Simulation summary

Formula  Space group  Theory  Computed band gap [eV]
monoclinic Tl2CuPS4  #5  HSE  2.28